* amorphous hafnium aluminum oxide (Al/(Hf+Al) = 0.22): r²SCAN+rVV10 (remark: a learned potential made the glass) harmonic heat capacity (100 K) 0.120 J/(g K), harmonic heat capacity (150 K) 0.183 J/(g K), harmonic heat capacity (200 K) 0.234 J/(g K), harmonic heat capacity (250 K) 0.274 J/(g K), harmonic heat capacity (300 K) 0.303 J/(g K), harmonic heat capacity (400 K) 0.341 J/(g K)
* amorphous SiZrON (37.3 at.% Si, 2 at.% Zr, 24.9 at.% O and 35.8 at.% N): r²SCAN+rVV10 (remark: a learned potential made the glass) harmonic heat capacity (500 K) 0.910 J/(g K), harmonic heat capacity (600 K) 0.975 J/(g K)
* amorphous In41Zn40Hf19 oxide: r²SCAN+rVV10 (remark: a learned potential made the glass) harmonic heat capacity (100 K) 0.171 J/(g K), harmonic heat capacity (150 K) 0.245 J/(g K), harmonic heat capacity (200 K) 0.300 J/(g K), harmonic heat capacity (250 K) 0.339 J/(g K), harmonic heat capacity (300 K) 0.367 J/(g K), harmonic heat capacity (400 K) 0.402 J/(g K)
* amorphous AlHfSrON (30.8 at.% Al, 6.8 at.% Hf, 2.4 at.% Sr, 55.8 at.% O and 4.2 at.% N): r²SCAN+rVV10 (remark: a learned potential made the glass) harmonic heat capacity (500 K) 0.657 J/(g K), harmonic heat capacity (600 K) 0.689 J/(g K)
* amorphous Ag–Sb–Se (7 at.% Ag, 43 at.% Sb and 50 at.% Se): r²SCAN+rVV10 (remark: a learned potential made the glass) harmonic heat capacity (500 K) 0.248 J/(g K), harmonic heat capacity (600 K) 0.249 J/(g K)
* amorphous SrTiO3: r²SCAN+rVV10 (remark: a learned potential made the glass) harmonic heat capacity (100 K) 0.241 J/(g K), harmonic heat capacity (150 K) 0.349 J/(g K), harmonic heat capacity (200 K) 0.427 J/(g K), harmonic heat capacity (250 K) 0.485 J/(g K), harmonic heat capacity (300 K) 0.527 J/(g K), harmonic heat capacity (400 K) 0.581 J/(g K)
* amorphous Ge–As–Se–S (27 at.% Ge, 23 at.% As, 44 at.% Se and 6 at.% S): r²SCAN+rVV10 (remark: a learned potential made the glass) harmonic heat capacity (500 K) 0.331 J/(g K), harmonic heat capacity (600 K) 0.334 J/(g K)
* amorphous zinc gallium oxide (Ga/(Zn+Ga) = 0.37): r²SCAN+rVV10 (remark: a learned potential made the glass) harmonic heat capacity (100 K) 0.230 J/(g K), harmonic heat capacity (150 K) 0.326 J/(g K), harmonic heat capacity (200 K) 0.399 J/(g K), harmonic heat capacity (250 K) 0.454 J/(g K), harmonic heat capacity (300 K) 0.494 J/(g K), harmonic heat capacity (400 K) 0.544 J/(g K)
* amorphous Si51Al27Ca22 oxide: r²SCAN+rVV10 (remark: a learned potential made the glass) harmonic heat capacity (500 K) 0.948 J/(g K), harmonic heat capacity (600 K) 1.00 J/(g K)
* amorphous SiAlON (29.8 at.% Si, 9.9 at.% Al, 32 at.% O and 28.3 at.% N): r²SCAN+rVV10 (remark: a learned potential made the glass) harmonic heat capacity (100 K) 0.204 J/(g K), harmonic heat capacity (150 K) 0.362 J/(g K), harmonic heat capacity (200 K) 0.502 J/(g K), harmonic heat capacity (250 K) 0.622 J/(g K), harmonic heat capacity (300 K) 0.723 J/(g K), harmonic heat capacity (400 K) 0.873 J/(g K)
* amorphous silicon boron oxide (B/(Si+B) = 0.31): r²SCAN+rVV10 (remark: a learned potential made the glass) harmonic heat capacity (100 K) 0.277 J/(g K), harmonic heat capacity (150 K) 0.427 J/(g K), harmonic heat capacity (200 K) 0.557 J/(g K), harmonic heat capacity (250 K) 0.669 J/(g K), harmonic heat capacity (300 K) 0.765 J/(g K), harmonic heat capacity (400 K) 0.917 J/(g K)
* amorphous Ge–Si–Se (31 at.% Ge, 38 at.% Si and 31 at.% Se): r²SCAN+rVV10 (remark: a learned potential made the glass) harmonic heat capacity (100 K) 0.229 J/(g K), harmonic heat capacity (150 K) 0.298 J/(g K), harmonic heat capacity (200 K) 0.341 J/(g K), harmonic heat capacity (250 K) 0.368 J/(g K), harmonic heat capacity (300 K) 0.385 J/(g K), harmonic heat capacity (400 K) 0.404 J/(g K)
* amorphous In-Zn-Sn-O (cation ratio In:Zn:Sn = 46:35:19): r²SCAN+rVV10 (remark: a learned potential made the glass) harmonic heat capacity (500 K) 0.455 J/(g K), harmonic heat capacity (600 K) 0.467 J/(g K)
* amorphous Hf51La37Zr12 oxynitride with 46% N: r²SCAN+rVV10 (remark: a learned potential made the glass) harmonic heat capacity (100 K) 0.132 J/(g K), harmonic heat capacity (150 K) 0.187 J/(g K), harmonic heat capacity (200 K) 0.228 J/(g K), harmonic heat capacity (250 K) 0.258 J/(g K), harmonic heat capacity (300 K) 0.279 J/(g K), harmonic heat capacity (400 K) 0.305 J/(g K)
* amorphous Ni–Al–Nb–Ta (61 at.% Ni, 25 at.% Al, 9 at.% Nb and 5 at.% Ta): r2SCAN (remark: a learned potential made the glass; some cells are partly ordered) harmonic heat capacity (100 K) 0.217 J/(g K), harmonic heat capacity (150 K) 0.296 J/(g K), harmonic heat capacity (200 K) 0.339 J/(g K), harmonic heat capacity (250 K) 0.363 J/(g K), harmonic heat capacity (300 K) 0.378 J/(g K), harmonic heat capacity (400 K) 0.394 J/(g K)
* amorphous Fe–Co–B (68 at.% Fe, 22 at.% Co and 10 at.% B): r2SCAN (remark: a learned potential made the glass; some cells are partly ordered) harmonic heat capacity (100 K) 0.238 J/(g K), harmonic heat capacity (150 K) 0.329 J/(g K), harmonic heat capacity (200 K) 0.380 J/(g K), harmonic heat capacity (250 K) 0.409 J/(g K), harmonic heat capacity (300 K) 0.428 J/(g K), harmonic heat capacity (400 K) 0.448 J/(g K)
* amorphous boron silicon calcium oxide (Si/(B+Si+Ca) = 0.32, Ca/(B+Si+Ca) = 0.31): r²SCAN+rVV10 (remark: a learned potential made the glass) harmonic heat capacity (500 K) 0.993 J/(g K), harmonic heat capacity (600 K) 1.06 J/(g K)
* amorphous zirconium titanium bismuth oxide (Ti/(Zr+Ti+Bi) = 0.3, Bi/(Zr+Ti+Bi) = 0.2): r²SCAN+rVV10 (remark: a learned potential made the glass) harmonic heat capacity (500 K) 0.493 J/(g K), harmonic heat capacity (600 K) 0.509 J/(g K)
* amorphous Si80Al20 oxynitride with 48% N: r²SCAN+rVV10 (remark: a learned potential made the glass) harmonic heat capacity (500 K) 0.971 J/(g K), harmonic heat capacity (600 K) 1.04 J/(g K)
* amorphous Fe–Ta–Co (67 at.% Fe, 20 at.% Ta and 13 at.% Co): r2SCAN (remark: a learned potential made the glass; some cells are partly ordered) harmonic heat capacity (500 K) 0.300 J/(g K), harmonic heat capacity (600 K) 0.303 J/(g K)
* amorphous Fe83B12Co5: r2SCAN (remark: a learned potential made the glass) harmonic heat capacity (500 K) 0.472 J/(g K), harmonic heat capacity (600 K) 0.479 J/(g K)
* amorphous Ge–Se–S (14 at.% Ge, 36 at.% Se and 50 at.% S): r²SCAN+rVV10 (remark: a learned potential made the glass) harmonic heat capacity (100 K) 0.267 J/(g K), harmonic heat capacity (150 K) 0.334 J/(g K), harmonic heat capacity (200 K) 0.374 J/(g K), harmonic heat capacity (250 K) 0.399 J/(g K), harmonic heat capacity (300 K) 0.414 J/(g K), harmonic heat capacity (400 K) 0.431 J/(g K)
* amorphous aluminum zirconium oxide (Zr/(Al+Zr) = 0.4): r²SCAN+rVV10 (remark: a learned potential made the glass) harmonic heat capacity (100 K) 0.191 J/(g K), harmonic heat capacity (150 K) 0.321 J/(g K), harmonic heat capacity (200 K) 0.431 J/(g K), harmonic heat capacity (250 K) 0.518 J/(g K), harmonic heat capacity (300 K) 0.584 J/(g K), harmonic heat capacity (400 K) 0.672 J/(g K)
* amorphous Co51B25Cr16Al8: r2SCAN (remark: a learned potential made the glass) harmonic heat capacity (100 K) 0.224 J/(g K), harmonic heat capacity (150 K) 0.334 J/(g K), harmonic heat capacity (200 K) 0.404 J/(g K), harmonic heat capacity (250 K) 0.450 J/(g K), harmonic heat capacity (300 K) 0.481 J/(g K), harmonic heat capacity (400 K) 0.517 J/(g K)
* amorphous Zn53Sn34W13 oxide: r²SCAN+rVV10 (remark: a learned potential made the glass) harmonic heat capacity (500 K) 0.467 J/(g K), harmonic heat capacity (600 K) 0.482 J/(g K)
* amorphous niobium zirconium tellurium oxide (Te/(Nb+Zr+Te) = 0.24, Zr/(Nb+Zr+Te) = 0.18): r²SCAN+rVV10 (remark: a learned potential made the glass) harmonic heat capacity (100 K) 0.193 J/(g K), harmonic heat capacity (150 K) 0.286 J/(g K), harmonic heat capacity (200 K) 0.357 J/(g K), harmonic heat capacity (250 K) 0.410 J/(g K), harmonic heat capacity (300 K) 0.449 J/(g K), harmonic heat capacity (400 K) 0.500 J/(g K)
* amorphous Ge–Te–Se (37 at.% Ge, 50 at.% Te and 13 at.% Se): r²SCAN+rVV10 (remark: a learned potential made the glass) harmonic heat capacity (100 K) 0.190 J/(g K), harmonic heat capacity (150 K) 0.217 J/(g K), harmonic heat capacity (200 K) 0.229 J/(g K), harmonic heat capacity (250 K) 0.235 J/(g K), harmonic heat capacity (300 K) 0.238 J/(g K), harmonic heat capacity (400 K) 0.242 J/(g K)
* amorphous WSi (atomic ratio W:Si = 80:20): r2SCAN (remark: a learned potential made the glass) harmonic heat capacity (100 K) 0.103 J/(g K), harmonic heat capacity (150 K) 0.128 J/(g K), harmonic heat capacity (200 K) 0.140 J/(g K), harmonic heat capacity (250 K) 0.147 J/(g K), harmonic heat capacity (300 K) 0.152 J/(g K), harmonic heat capacity (400 K) 0.157 J/(g K)
* amorphous hafnium aluminum zirconium silicon oxide (Al/(Hf+Al+Zr+Si) = 0.16, Zr/(Hf+Al+Zr+Si) = 0.16, Si/(Hf+Al+Zr+Si) = 0.08): r²SCAN+rVV10 (remark: a learned potential made the glass) harmonic heat capacity (500 K) 0.401 J/(g K), harmonic heat capacity (600 K) 0.417 J/(g K)
* amorphous Fe–Co–B (84 at.% Fe, 6 at.% Co and 10 at.% B): r2SCAN (remark: a learned potential made the glass) harmonic heat capacity (100 K) 0.241 J/(g K), harmonic heat capacity (150 K) 0.334 J/(g K), harmonic heat capacity (200 K) 0.384 J/(g K), harmonic heat capacity (250 K) 0.414 J/(g K), harmonic heat capacity (300 K) 0.433 J/(g K), harmonic heat capacity (400 K) 0.453 J/(g K)
* amorphous Ga–Ge–Se (20 at.% Ga, 44 at.% Ge and 36 at.% Se): r²SCAN+rVV10 (remark: a learned potential made the glass) harmonic heat capacity (100 K) 0.222 J/(g K), harmonic heat capacity (150 K) 0.272 J/(g K), harmonic heat capacity (200 K) 0.297 J/(g K), harmonic heat capacity (250 K) 0.309 J/(g K), harmonic heat capacity (300 K) 0.317 J/(g K), harmonic heat capacity (400 K) 0.325 J/(g K)
* amorphous As–Te (13 at.% As and 87 at.% Te): r²SCAN+rVV10 (remark: a learned potential made the glass) harmonic heat capacity (500 K) 0.205 J/(g K), harmonic heat capacity (600 K) 0.205 J/(g K)